Crystal & Space group & Case & Functional & Result \\
\hline
P1 Pt3 Sr1 & C2/m & - & rev-vdW-DF2 & near-Fermi-level density of states (DOS, window half-width ≈ 0.4 eV) 0.409 states/eV per atom \\
C2 Ge1 Si3 & Pmn2$_{1}$ & neutral C self-interstitial (C$_\text{i}$), 24-atom supercell, elemental reference states & PBEsol & ΔE$_{f}$ 1.72 eV \\
Ba1 Ga2 Pd3 & P6/mmm & neutral Ga vacancy (V$_\text{Ga}$), 36-atom supercell, elemental reference states & PBEsol & ΔE$_{f}$ 1.85 eV \\
B4 La3 & Immm & - & HISS & near-Fermi-level density of states (DOS, window half-width ≈ 0.4 eV) 0.518 states/eV per atom \\